substitutionally W-doped Zn₂SnO₄ (P₄₁₂₂) (6.25% of Zn sites, 1.5×10²¹ cm⁻³) (periodic array of neutral dopants, site beside 6 O, at the undoped r2SCAN lattice, site symmetry 2, no spin-orbit coupling) was studied in DFT-r2SCAN (remark: not checked against measurements), where its W contribution to the conduction band minimum equals 3.9 % and its minority-minus-majority spin splitting of the conduction band minimum (CBM) equals 0.078 eV.